Computed values

DFT-PBE predicts that Ge4LaSc3Si4 (C222, no. 21) has an electronic DOS in a window of about ±0.4 eV centered on the Fermi energy of 0.429 states/eV per atom.

In the lab, undoped ZnS (2H, P63mc) shows a band gap of 3.91 eV (2 K, gap at Gamma). HSE06+D3(BJ) gives Cd substituting for Zn in wurtzite ZnS (P63mc) (1 in 18) a theoretical max. energy gap near EF of 3.439 eV and a theoretical electronic gap between occupied and empty levels of 3.439 eV.